Calculated properties

Calculations on SrLa5P6 in C2/m with r²SCAN+rVV10 yield a ρλ product along the least favorable axis of 31.0 ×10⁻¹⁶ Ω m².
Calculations on NiSnBr6 in P-31c with r²SCAN+U+rVV10 yield a nickel electric field gradient (V_zz) of 0.22 ×10²¹ V/m², a Ni quadrupolar asymmetry parameter η_Q of 0.00, an abs(C_Q) for Ni of 0.853 MHz, a Ni NQR frequency ν_NQR (highest line) of 0.427 MHz, a tin electric field gradient (V_zz) of 0.60 ×10²¹ V/m² and a Sn quadrupolar asymmetry parameter η_Q of 0.00.
Calculations on Sr2Ag(BO3)2 in C2/m with r2SCAN meta-GGA yield an Ag 4d electron count per atom (filled states) of 9.5, a normalized first moment of the occupied Ag 4d projected density of states about the VBM of -3.56 eV, a B 2p electron count per atom (filled states) of 1.0, a normalized first moment of the occupied B 2p projected density of states about the VBM of -4.88 eV, an O 2p electron count per atom (filled states) of 5.0 and a normalized first moment of the occupied O 2p projected density of states about the VBM of -3.27 eV.
Calculations on V5MoSi2 in P-4m2 with r2SCAN meta-GGA (remark: metallic, and in good metals electrons carry most of the heat) yield a ratio of bulk to shear moduli (K/G) of 2.16, a speed of longitudinal sound waves of 7.38 km/s, a S-wave velocity V_S of 3.95 km/s, an average sound velocity of 4.41 km/s, a Debye characteristic temperature of 557 K and a κ_min of 1.5 W/mK.
With r²SCAN+rVV10, we obtain for Rb2Cu2PaTe4 in C2/m an atomic volume of 31.5 Å3/atom.
With r2SCAN meta-GGA, we obtain for Hf2TiNi4Ge4 in Immm a density of states at the Fermi energy of 0.28 per eV per atom.
Calculations on Mg5PtIn in P4/mmm with r2SCAN meta-GGA yield an imaginary part of the interband dielectric function at 3 eV of 9.2 and an imaginary part of the interband dielectric function at 5 eV of 2.4.
With r2SCAN meta-GGA, we obtain for Sn-119 Mossbauer data on HfTi2SnC in P4/mmm a Sn isomer shift relative to CaSnO3 or SnO2 of 1.50 mm/s, a Sn quadrupole splitting of -0.46 mm/s, a tin electric field gradient (V_zz) of 5.51 ×10²¹ V/m² and a Sn quadrupolar asymmetry parameter η_Q of 0.11.
Calculations on CsPbPS4 in Pnma with r²SCAN+rVV10 yield a Cs 5p electron count per atom (filled states) of 6.0, a normalized first moment of the occupied Cs 5p projected density of states about the VBM of -7.49 eV, a Pb 6s electron count per atom (filled states) of 2.0, a normalized first moment of the occupied Pb 6s projected density of states about the VBM of -6.45 eV, a Pb 6p electron count per atom (filled states) of 1.4 and a P 3p electron count per atom (filled states) of 2.8.
Calculations on RbMn2PuBr8 in P-3 with r²SCAN+U yield a magnitude of the spin contribution to the manganese magnetic moment in the presence of SOC of 4.37 Bohr magnetons, a magnitude of the spin contribution to the plutonium magnetic moment in the presence of SOC of 4.68 Bohr magnetons and a total m_s (with SOC) of 14.85 μB per formula unit.
Calculations on Rb2NaPu3O12 in R-3m with r²SCAN+U yield an abs(C_Q) for Na of 2.37 MHz and a Na NQR frequency ν_NQR (highest line) of 1.18 MHz.
With r²SCAN+rVV10, we obtain for K4HgBr6 in P4/mnc a K 3p electron count per atom (filled states) of 6.0, a normalized first moment of the occupied K 3p projected density of states about the VBM of -12.07 eV, a Hg 5d electron count per atom (filled states) of 9.9, a normalized first moment of the occupied Hg 5d projected density of states about the VBM of -5.64 eV, a Br 4p electron count per atom (filled states) of 5.7 and a normalized first moment of the occupied Br 4p projected density of states about the VBM of -1.15 eV.